Computed values

HSE06 predicts that an O vacancy near the interface of orthorhombic Hf0.5Zr0.5O2(100) on amorphous Al2O3 (5.1 Å into the amorphous Al2O3 from interface 1, at a site bonded to 3 Al) (remark: one site in one model; a metastable level; this method missed its lab check) has an ε(+1/0) above the valence band of orthorhombic-phase Hf0.5Zr0.5O2 of 4.30 eV, a thermodynamic (+1/0) charge-state transition level below the CB minimum of orthorhombic-phase Hf0.5Zr0.5O2 of 1.27 eV, a trap energy ET − EV for the +1/0 transition, with respect to the a-Al2O3 valence band of 3.78 eV and a separation between the amorphous Al2O3 conduction-band edge and the +1/0 trap level, EC − Et of 1.66 eV.